When Al dopant on the Si sublattice at the C core of the 30° Shockley partial on the basal plane in silicon carbide [P6_3mc] (4H polytype, Burgers vector 1/3⟨1-100⟩, line along ⟨11-20⟩, glide plane (0001), core structure: glide set, with its core atoms paired along the line, one defect per 12.3 Å of line) is calculated with HSE06 on r2SCAN geometries (remark: the same calculation in r2SCAN missed its lab check in Si), the defect–dislocation binding energy for q = -1, positive for attraction is 0.38 eV.
We ran dielectric-dependent r2SCAN hybrid on r2SCAN geometries on zinc interstitial at the extrinsic Frank partial in silicon [Fd-3m] (Burgers vector 1/3⟨111⟩, line along ⟨110⟩, fault plane (111), core structure: 5/7 ring, with every atom fourfold, one defect per 15.4 Å of line) (remark: the same calculation in r2SCAN missed its lab check) and found that its defect–dislocation binding energy at midgap EF, q = 0 at the core and q = +1 in the bulk, positive for attraction is 1.38 eV.
We ran HSE06 on r2SCAN geometries on Ni_i at the As-terminated core of the 90° Shockley partial in gallium arsenide [F-43m] (Burgers vector 1/6⟨112⟩, line along ⟨110⟩, glide plane (111), core structure: glide set, with the double-period reconstruction, one defect per 16.0 Å of line) (remark: the same calculation in r2SCAN missed its lab check in Si) and found that its defect–dislocation binding energy for q = 0, positive for attraction is 0.75 eV.
We ran RPBE on PBEsol geometries on magnesium replacing molybdenum at the pure screw (1/2)⟨111⟩ dislocation in molybdenum [Im-3m] (b = 1/2⟨111⟩, ξ ∥ ⟨111⟩, defect repeated periodically every 8.1 Å along the line) (remark: the same calculation in r2SCAN missed its lab check in other metals) and found that its binding energy to the dislocation (positive = attractive) is 0.39 eV.